{"formula": "trigonal Mo3SnS7Te", "sg": "P3m1", "xc": "N12", "remark": "doubtful: it includes the strain energy of another functional's geometry", "formation energy [eV per atom]": -0.52}